DFT results

Formula & System & Method & Remark & Result \\
\hline
(101)-oriented alpha-cristobalite SiO$_{2}$ with 4.9 Q3 Si-OH surface sites per nm² & band of the torsion of OH bonded to Si (mixed with the C-O stretch of O bonded to Al and C; Al-O stretch of O bonded to Al and C; the higher in wavenumber of 2 such; one mode per cell) at the reacting site after the step O-SiMe3* + AlMe2(OiPr) → O-AlMe(OiPr)* + SiMe4 (earlier: SiMe3(NMe2) binds at O-H and loses NMe2 as HNMe2), 1.6 nm² cell & GGA-PBEsol & not checked against measurements; the product may have lower forms; rough, from few k-points & per-cell infrared absorption intensity summed over x and y in the surface plane 230 km/mol \\
β-Si$_{3}$N$_{4}$(0001) with NH$_{2}$ and NH coverages of 6.0 and 6.0 nm⁻² & band of the antisymmetric Hf-N stretch of NH2 bonded to Hf (2 modes per cell) at the reacting site before the step N-H* + N-Hf(NH2)3* → (N)2Hf(NH2)2* + NH3 (earlier: HfCl4 binds at N-H and loses Cl as HCl, then NH3 replaces the grafted group's Cl with NH2, releasing HCl (three times)), 1.5 nm² cell & r2SCAN+rVV10 & not checked against measurements; less sure, as it couples to atoms that were held & IR intensity per cell with the field normal to the surface 6.3 km/mol \\